{"compound": "a-GaZnO (Ga:Zn = 1:5)", "system": "Zn atom (bonded to 4 O at 1.92 to 2.08 Å) (the lower in coupling of 2 such), defect-free, quenched sample 6", "method": "r2SCAN with semicore states", "remark": "such values missed their lab check; a learned potential made the glass", "nuclear quadrupole coupling constant C_Q of ⁶⁷Zn [MHz]": 24.1}
{"compound": "amorphous InGaZnO4 with a surface OH density of 6.9 nm⁻²", "system": "band of the Ga-O stretch of OH bonded to Ga (mixed with the motion of the slab's own bonds; the higher in wavenumber of 2 such; one mode per cell) at the reacting site after the step O-H* + AlMe3 → O-AlMe2* + CH4, 1.2 nm² cell", "method": "DFT-PBEsol", "remark": "not checked against measurements; one small patch, and a learned potential made the glass; the product may have lower forms; rough, from few k-points", "infrared intensity per cell, sum of the two in-plane polarizations [km/mol]": 250}
{"compound": "single adatom of W on Mo(110) with one quarter of its top-layer sites taken by Zn", "method": "transition-state theory on PBEsol with r2SCAN+rVV10's prefactor", "remark": "not checked against measurements; the added element's arrangement is assumed; the prefactor is assumed, and may be tenfold off", "surface exchange rate per path for the adatom at 25 °C [s⁻¹]": 7.2e-07, "surface exchange rate per path for the adatom at 100 °C [s⁻¹]": 0.0037, "surface exchange rate per path for the adatom at 250 °C [s⁻¹]": 61, "surface exchange rate per path for the adatom at 400 °C [s⁻¹]": 14000}
{"compound": "heavily doped GaP (F-43m) with 3.12% substitution of P by Si ([Si] = 7.7×10²⁰ cm⁻³)", "system": "periodic array of neutral dopants, at the undoped r2SCAN lattice, no spin-orbit coupling", "method": "DFT-r2SCAN", "remark": "not checked against measurements", "εv − εF for the undoped host with a jellium background at matched hole concentration [eV]": 0.215}
{"compound": "diffusion of the Ru vacancy along the coincidence interface of RuAl(110) with Ti-terminated TiN(111)", "system": "matched at 13:21 surface cells, rotated by 11.3°, TiN strained by 1.7% and -1.2%", "method": "RPBE", "remark": "the same calculation in r2SCAN missed its lab check; an idealized interface", "migration barrier Em, [001] direction [eV]": 2.25, "migration barrier Em, [1-10] direction [eV]": 2.17, "minimum migration barrier over directions, relative to the bulk value [eV]": 0.21, "migration barrier in the easiest direction minus the bulk's, plus the segregation energy [eV]": -0.11}
{"compound": "hafnium zirconium oxide HfZrO4", "space_group": "Pc", "system": "cobalt atom occupying a hafnium lattice site, polar orthorhombic phase, Hf and Zr in alternate (001) planes, charge 0, spin 5/2, about C1 symmetry, nucleus: Zr with 7 O at 2.05 to 2.29 Å, 3.65 Å from the atom with the most spin", "method": "r2SCAN on HSE06 geometries", "remark": "hardly checked against measurements for such a metal; a lower, rearranged state exists; the isotropic part is numerically unsure by about 3 MHz; the isotropic part lacks core polarization; in a test radical the isotropic part was over 25% off the all-electron value", "a_iso(⁹¹Zr) [MHz]": -2.20}
{"compound": "aqueous oxidation of the Si-Si bond of Si(OH)3-SiH2PH2 (a cluster model of phosphorus-doped silicon) by H2O2", "system": "3 further explicit waters, etchant at 1 mol/L, multistep oxidation", "method": "ωB97M-V/SMD//B3LYP-D4", "remark": "this method missed its lab check; the change with temperature is unreliable", "overall free-energy barrier ΔG‡ (80 °C, largest climb from the reactants or any earlier minimum) [kJ/mol]": 116.0, "log₁₀(k_TST/s⁻¹) per bond (80 °C, [etchant] = 1 M)": -4.3}
{"compound": "lead zirconium titanium oxide Pb2ZrTiO6", "space_group": "R3m", "system": "vanadium atom occupying a lead lattice site, on the 3a site with 9 O neighbours at a mean 2.77 Å, in the growth that favours it most, with chemical potentials relative to the elements of -3.65 eV for V and 0 eV for Pb", "method": "r2SCAN with HSE06 band edges", "remark": "not checked against measurements", "E_f(q = +3, EF = E_VBM) [eV]": -3.55, "E_f(q = +2, EF = E_VBM) [eV]": -1.54, "E_f(q = +1, EF = E_VBM) [eV]": 0.41, "E_f(q = 0, EF = E_VBM) [eV]": 2.89, "E_f(q = -2, EF = E_VBM) [eV]": 9.63, "defect formation energy at mid-gap [eV]": 2.27}
{"compound": "reaction Zr(cyclo[C(CH3)CHCCHCH])(CH3O)(MeCp)(CH3)* → Zr(CH3O)(MeCp)(CH3)* + cyclo[C(CH3)CHCCHCH]* on Al-terminated D023-ZrAl3(110)", "method": "harmonic transition-state theory on r2SCAN+rVV10//rev-vdW-DF2", "remark": "the same calculation in rev-vdW-DF2 missed its lab check on barriers", "log10 of the forward rate coefficient in s⁻¹ at 200 °C": 9.7, "log10 of the forward rate coefficient in s⁻¹ at 300 °C": 10.5, "log10 of the forward rate coefficient in s⁻¹ at 400 °C": 11.0, "300 °C reverse rate constant per site at unit coverages, log10(k/s⁻¹)": 8.7}
{"compound": "gaseous IrMe(CO)3", "system": "name: tricarbonyl(methyl)iridium", "method": "G0W0@ωB97X-D3(BJ)//ωB97X-D3(BJ)", "remark": "not checked against measurements", "electron binding energy of occupied level 13, numbered downward from the highest with degenerate levels taken together [eV]": 19.2, "electron binding energy of occupied level 14, numbered downward from the highest with degenerate levels taken together [eV]": 19.6, "electron binding energy of occupied level 15, numbered downward from the highest with degenerate levels taken together [eV]": 20.0, "electron binding energy of occupied level 16, numbered downward from the highest with degenerate levels taken together [eV]": 21.6, "electron binding energy of occupied level 17, numbered downward from the highest with degenerate levels taken together [eV]": 35.4}
{"compound": "(0001) face of beta-Si3N4 carrying 6.0 NH2 sites and 6.0 NH sites per nm²", "system": "band of the less bonded N-H stretch of hydrogen-bonded NH2 bonded to Hf and Si (one mode per cell) at the reacting site after the step N-HfCl3* + NH3 → N-HfCl2(NH2)* + HCl (earlier: HfCl4 binds at N-H and loses Cl as HCl), 1.5 nm² cell", "method": "DFT-PBEsol", "remark": "the product may have lower forms", "mean bond length ⟨r⟩ of the stretching bonds [angstrom]": 1.027}
{"compound": "aluminum nitride AlN", "system": "silicon atom occupying an aluminum lattice site neighboring a carbon atom occupying a nitrogen lattice site, charge +1, spin 1/2, about Cs symmetry, nucleus: Si with 3 N at 1.78 Å and 1 C at 1.82 Å, part of the defect, 1.82 Å from the atom with the most spin", "method": "PBEsol on HSE06 geometries", "remark": "the isotropic part lacks core polarization", "A_iso(²⁹Si) [MHz]": 22.4, "anisotropic part b of the silicon-29 hyperfine interaction (where A∥ = a + 2b) [MHz]": -0.36}